Computed values

We ran r2SCAN+rVV10 on Sn3PoS8 (space group R-3m, no. 166) and found that its ionization potential (IP) of the isolated layer is 6.52 eV, its electron affinity of the monolayer is 5.11 eV, its geometric thickness of one layer (without vdW radii) is 3.00 Å, its layer strain upon isolation from the bulk is -0.2 %, its interlayer distance in the bulk crystal is 6.02 Å and its closest interlayer contact distance is 3.66 Å.
We ran r2SCAN+rVV10 on ScPuBr4 (space group P-1) and found that its ionization potential (IP) of the isolated layer is 3.91 eV, its electron affinity of the monolayer is 3.72 eV, its geometric thickness of one layer (without vdW radii) is 3.84 Å, its interlayer distance in the bulk crystal is 6.59 Å and its closest interlayer contact distance is 3.66 Å.
We ran r2SCAN+rVV10 on UBiSe4 (space group C2/m, no. 12) and found that its ionization potential (IP) of the isolated layer is 6.40 eV, its electron affinity of the monolayer is 5.32 eV, its geometric thickness of one layer (without vdW radii) is 3.14 Å, its layer strain upon isolation from the bulk is -0.2 %, its interlayer distance in the bulk crystal is 6.13 Å and its closest interlayer contact distance is 3.84 Å.
When Tl2Na2OBr2 (space group I4/mmm, no. 139) is calculated with r2SCAN+rVV10, the ionization potential (IP) of the isolated layer is 5.63 eV, the electron affinity of the monolayer is 2.65 eV, the geometric thickness of one layer (without vdW radii) is 4.81 Å, the layer strain upon isolation from the bulk is 0.2 %, the interlayer distance in the bulk crystal is 8.25 Å and the closest interlayer contact distance is 3.89 Å.
When Mn3TeS8 (space group R-3m) is calculated with r2SCAN+rVV10, the ionization potential (IP) of the isolated layer is 5.53 eV, the electron affinity of the monolayer is 5.44 eV, the net magnetisation M of the isolated layer is 9 μB per formula unit, the geometric thickness of one layer (without vdW radii) is 2.76 Å, the layer strain upon isolation from the bulk is -0.3 % and the interlayer distance in the bulk crystal is 5.76 Å.
When PbLiRbSe2 (space group C2/m, no. 12) is calculated with r2SCAN+rVV10, the ionization potential (IP) of the isolated layer is 4.55 eV, the electron affinity of the monolayer is 2.35 eV, the geometric thickness of one layer (without vdW radii) is 6.04 Å, the interlayer distance in the bulk crystal is 7.62 Å and the closest interlayer contact distance is 3.46 Å.
When PbCaBr4 (space group P2/m, no. 10) is calculated with r2SCAN+rVV10, the ionization potential (IP) of the isolated layer is 7.19 eV, the electron affinity of the monolayer is 3.40 eV, the geometric thickness of one layer (without vdW radii) is 3.29 Å, the interlayer distance in the bulk crystal is 6.25 Å and the closest interlayer contact distance is 3.86 Å.
We ran r2SCAN+rVV10 on Pt3MnO8 (space group R-3m, no. 166) and found that its ionization potential (IP) of the isolated layer is 7.49 eV, its electron affinity of the monolayer is 5.75 eV, its geometric thickness of one layer (without vdW radii) is 1.95 Å, its layer strain upon isolation from the bulk is -0.3 %, its interlayer distance in the bulk crystal is 4.26 Å and its closest interlayer contact distance is 2.91 Å.
We ran r2SCAN+rVV10 on PuI4 (space group P-1) and found that its ionization potential (IP) of the isolated layer is 6.52 eV, its electron affinity of the monolayer is 6.11 eV, its geometric thickness of one layer (without vdW radii) is 5.21 Å, its interlayer distance in the bulk crystal is 7.31 Å and its closest interlayer contact distance is 3.98 Å.
We ran r2SCAN+rVV10 on SnHfSe3 (space group P2_1/m, no. 11) and found that its ionization potential (IP) of the isolated layer is 5.20 eV, its electron affinity of the monolayer is 4.78 eV, its geometric thickness of one layer (without vdW radii) is 6.54 Å, its interlayer distance in the bulk crystal is 9.49 Å and its closest interlayer contact distance is 3.83 Å.
We ran r2SCAN+rVV10 on Hf2TeS6 (space group C2/m, no. 12) and found that its ionization potential (IP) of the isolated layer is 6.46 eV, its electron affinity of the monolayer is 4.79 eV, its geometric thickness of one layer (without vdW radii) is 2.96 Å, its layer strain upon isolation from the bulk is 0.0 %, its interlayer distance in the bulk crystal is 5.98 Å and its closest interlayer contact distance is 3.57 Å.